Simulation summary

Mo(C6H6)2 adsorbed on Mo(110) precovered with 11.4 O per nm², 1.75 nm² cell / rev-vdW-DF2 (remark: includes a transfer of charge that depends on the cell, and is probably overstated; the layer has a lower arrangement that the search missed) / Mo-C bond length within the adsorbate 2.28 Å / longest C-C bond length within the adsorbate 1.43 Å